Simulation summary

According to DD-PBE0 on HSE06 geometries, the calcium–cadmium complex (Ca_Ga–Cd_Ga) in GaN (charge -1, spin 1/2, about Cs symmetry, nucleus: Ga with 4 N at 1.90 to 1.96 Å, 3.55 Å from the atom with the most spin, mean of 2 alike) has a ⁶⁹Ga nuclear quadrupole coupling eQV_zz/h of -12.0 MHz and a N↑ − N↓ in the atom's Voronoi cell of -0.002 electrons.
According to r2SCAN on HSE06 geometries, the zinc–lithium complex (Zn_Ga–Li_i) in monoclinic Ga2O3 (charge +1, spin 1/2, on the Ga site with 4 O at a mean 1.84 Å, about C1 symmetry, nucleus: Ga with 6 O at 1.92 to 2.08 Å, 2.01 Å from the atom with the most spin) has a ⁶⁹Ga nuclear quadrupole coupling eQV_zz/h of 11.1 MHz and a N↑ − N↓ in the atom's Voronoi cell of -0.005 electrons.